| Crystal | Symmetry | Theory | Electrons per atom (filled shells, V 3d) | Band centre from the Fermi level (filled shells, V 3d) [eV] | Electrons per atom (filled shells, Cu 3d) | Band centre from the Fermi level (filled shells, Cu 3d) [eV] |
|---|---|---|---|---|---|---|
| V2Cu | P21/m | r²SCAN | 4.0 | -1.60 | 9.7 | -3.52 |